First-principles data

When Zn<sub>2</sub>GaAl<sub>3</sub>O<sub>8</sub> (Cm) is calculated with MACE-MPA-0+D3(BJ) (machine-learned potential), the lowest optical-branch frequency at the BZ center (negative for an imaginary mode) is 108.0 cm⁻¹.
We ran PET-MAD-S 1.6 (machine-learned potential) on TaTi3Si3Ge (Pmm2) and found that its lowest optical-branch frequency at the BZ center (negative for an imaginary mode) is -50.53 cm⁻¹.
We ran SevenNet-l3i5 (machine-learned potential) on In<sub>2</sub>GaPAs<sub>2</sub> (Cm) (biaxially strained by +1% in the (001) plane) and found that its lowest optical-branch frequency at the BZ center (negative for an imaginary mode) is 67.49 cm⁻¹.
When GaB<sub>2</sub>As<sub>2</sub>Sb (P3m1) is calculated with GGA-PBE, the lowest optical-branch frequency at the BZ center (negative for an imaginary mode) is 67.64 cm⁻¹.
When AcH2 (Fm-3m) is calculated with GGA-PBEsol, the lowest optical-branch frequency at the BZ center (negative for an imaginary mode) is 814.6 cm⁻¹.
We ran AM05 on cristobalite-type BPO<sub>4</sub> (I-4) (biaxially strained by +2.25% in the (001) plane) and found that its lowest optical-branch frequency at the BZ center (negative for an imaginary mode) is 203.8 cm⁻¹.
When a sheet of NbSe2 is calculated with GGA-PBE, the lowest optical-branch frequency at the BZ center (negative for an imaginary mode) is 124.6 cm⁻¹.
We ran PET-OMat-S+D3(BJ) (machine-learned potential) on InTaCl8 (P2) and found that its lowest optical-branch frequency at the BZ center (negative for an imaginary mode) is 44.02 cm⁻¹.